{"formula": "HgCd3SSe3", "sg": "Cm", "xc": "DFT (LDA)", "remark": "doubtful: the gap is so narrow that the bands may be inverted", "electron band mass [mₑ]": 0.03}
{"formula": "CuIn3P2S2", "sg": "P-4m2, No. 115", "xc": "hybrid DFT (HSE06)", "electron band mass [mₑ]": 0.11}